Computed values

amorphous Ga-Zn-O with Ga:Zn = 1:1, 12 O atoms (those within 4 Å of the defect) at interstitial H (charge -1; as H on metal; nearest metals Ga at 1.6 Å, Ga at 2.5 Å, Zn at 2.7 Å, Ga at 2.8 Å and Zn at 3.0 Å) | r²SCAN (remark: not checked against measurements; a learned potential made the glass; usually not the lowest form at this charge; includes a lasting rearrangement of the glass; without the cell's charged background, about 0.2 eV higher per unit of positive charge) | mean initial-state O 1s core-level shift (CLS) in binding energy vs. the same atoms without the defect -0.13 eV